r2SCAN+rVV10 run on a Ga dangling bond (backed by three N) near the interface of SiO2 on the polar faces of Al0.25Ga0.75N, 0.6 Å into the Al0.25Ga0.75N from interface 1, the metal face, (0001), of Al0.25Ga0.75N against SiO2, total charge 0, reaction: among the atoms of Ga-H + H′2, a step that breaks Ga-H and H-H and forms Ga-O and H-H (remark: one path at one site in one model; the H2 is bound to the site; the products have a lower arrangement; not checked against measurements) finished: energy of the final state relative to the neutral passivated site alone and H2 in the gas = 0.13 eV
r2SCAN+rVV10 run on N-Si2 dangling bond near the polar Al0.25Ga0.75N/Si3N4 interfaces, 2.4 Å into the amorphous Si3N4 from interface 2, the N face, (000-1), of Al0.25Ga0.75N against Si3N4, total charge 0, reaction: N-H + H′2 → N-H′ + HH′ (remark: one path at one site in one model; an end point may not be fully relaxed; the path dips below its end; not checked against measurements) finished: energy of the final state relative to the neutral passivated site alone and H2 in the gas = 0.24 eV